{"compound": "Rb3As2Br9", "space_group": "#164", "system": "S(Br) center", "method": "r2SCAN+rVV10", "FWHM of the defect emission band at 300 K [eV]": 0.55, "HR factor of the defect": 49.0}
{"compound": "Cs2Mg3Te4", "space_group": "Ibam", "system": "Na on Mg's site", "method": "the study of a defect (r2SCAN+rVV10, along one configuration coordinate)", "FWHM of the defect emission band at 300 K [eV]": 0.47, "HR factor of the defect": 45.9}
{"compound": "Ge2SiSe4Br4", "space_group": "#17", "system": "S(Br) center", "method": "the study of a defect (r2SCAN+rVV10, along one configuration coordinate)", "FWHM of the defect emission band at 300 K [eV]": 0.39, "HR factor of the defect": 9.9}
{"compound": "BaSr3Te2Se2", "space_group": "R-3m", "system": "Rb on Sr's site", "method": "the study of a defect (r2SCAN, along one configuration coordinate)", "FWHM of the defect emission band at 300 K [eV]": 0.31, "HR factor of the defect": 21.5}
{"compound": "ordered Cd0.5Zn0.5S", "space_group": "#33", "system": "Li(Zn) center", "method": "the study of a defect (r2SCAN, along one configuration coordinate)", "FWHM of the defect emission band at 300 K [eV]": 0.34, "HR factor of the defect": 12.6}
{"compound": "YAgS2", "space_group": "#62", "system": "P(S) center", "method": "the study of a defect (r2SCAN, along one configuration coordinate)", "FWHM of the defect emission band at 300 K [eV]": 0.38, "HR factor of the defect": 17.1}
{"compound": "CsBeScSe3", "space_group": "#63", "system": "As(Se) center", "method": "the study of a defect (r2SCAN, along one configuration coordinate)", "FWHM of the defect emission band at 300 K [eV]": 0.43, "HR factor of the defect": 15.8}
{"compound": "SrSnTe2", "space_group": "Fd-3m", "system": "Na on Sr's site", "method": "the study of a defect (r2SCAN, along one configuration coordinate)", "FWHM of the defect emission band at 300 K [eV]": 0.31, "HR factor of the defect": 26.6}
{"compound": "InTeI", "space_group": "#14", "system": "Mg(In) center", "method": "r2SCAN+rVV10", "FWHM of the defect emission band at 300 K [eV]": 0.47, "HR factor of the defect": 70.9}
{"compound": "NaCuBeSnS4", "space_group": "#82", "system": "Ni(Cu) center", "method": "the study of a defect (r2SCAN, along one configuration coordinate)", "FWHM of the defect emission band at 300 K [eV]": 0.27, "HR factor of the defect": 6.7}
{"compound": "As2S11", "space_group": "P1", "system": "P on S's site", "method": "the study of a defect (r2SCAN+rVV10, along one configuration coordinate)", "FWHM of the defect emission band at 300 K [eV]": 0.33, "HR factor of the defect": 11.6}
{"compound": "SrCa2Te2I2", "space_group": "#166", "system": "Na(Sr) center", "method": "the study of a defect (r2SCAN+rVV10, along one configuration coordinate)", "FWHM of the defect emission band at 300 K [eV]": 0.29, "HR factor of the defect": 12.8}